Simulation summary

theta-Al2O3, (N_O–N_O) defect complex, q = +2 e, O site (CN = 3), Ci = S2 symmetry
functional: PBEsol at r2SCAN's lattice
N–N bond length at the defect: 1.268 Å

GaN, (N_i–Sc_Ga) defect complex, Cs-symmetric defect, net charge +2
functional: DFT (r2SCAN)
N–N bond length at the defect: 1.180 Å
total spin magnetic moment: 1 μB